{"formula": "Sr3HfTi2O9 (strontium hafnium titanium oxide)", "sg": "P4/mmm", "case": "at 2.5 GPa", "xc": "HSEsol", "calculated bandgap energy [eV]": 3.25}
{"formula": "ZnGeI6", "case": "atomically thin sheet", "xc": "PW91", "calculated bandgap energy [eV]": 0.40}
{"formula": "wurtzite BAs", "xc": "HSE06", "calculated bandgap energy [eV]": 1.87, "measured": "BAs (zincblende, F-43m): band gap = 1.82 eV"}
{"formula": "AsTeCl", "case": "atomically thin sheet", "xc": "HSE06", "calculated bandgap energy [eV]": 2.74}
{"formula": "Pb2TiReO6 (lead titanium rhenium oxide)", "sg": "Fm-3m", "xc": "PBEsol", "calculated bandgap energy [eV]": 0.00}
{"formula": "CoNi3Ge4 (cobalt nickel germanide)", "sg": "Pm", "xc": "PBEsol", "calculated bandgap energy [eV]": 0.00}
{"formula": "ScInAl2S6 (scandium indium aluminum sulfide)", "sg": "R3", "xc": "PBEsol", "calculated bandgap energy [eV]": 1.89}
{"formula": "GeHf2O6", "sg": "C222", "xc": "r²SCAN0", "calculated bandgap energy [eV]": 6.90}